Simulation summary

Calculations on an α-quartz silica(0001) slab (P3221, #154) (7.3 Å film) with DFT (r2SCAN) yield an ionization energy of 8.84 eV. Measurements on SiO2 (amorphous) find an ionisation energy of 9.4 eV. With DFT-LDA, we obtain for a lithium antimonide(111) slab (Pm-3m, #221) (4.7 Å film) an ionization energy of 4.35 eV. As measured, Li3Sb (α, Na3As type, P63/mmc) has an ionisation energy of 3.9 eV (photoemissive threshold). Calculations on an In3P2Sb(010) slab (Imm2, #44) (19.3 Å film) with DFT (PBEsol) yield an ionization energy of 4.59 eV. Calculations on a β-silicon nitride(0001) slab (7.3 Å film) with PBE+D3(BJ) yield an ionization energy of 5.98 eV. With DFT (PBEsol), we obtain for the (001) surface of cubic CsO4Cl (F-43m) (12.1 Å film) an ionization energy of 6.93 eV. Calculations on an ordered Sn0.5Si0.5O2(010) slab (Cmmm, #65) (6.5 Å film) with PBE0@PBE yield an ionization energy of 9.26 eV. With r2SCAN+rVV10, we obtain for an ilmenite-type sodium bismuthate(11-20) slab (8.4 Å film) an ionization energy of 7.23 eV. With LAK, we obtain for a zinc-blende aluminum antimonide(110) slab (19.6 Å film) an ionization energy of 5.00 eV. Experimentally, it has an ionisation energy of 5.22 eV (single crystal, (110) face, 2e+17 carriers per cm³, 300 K, p-type, photoemission threshold).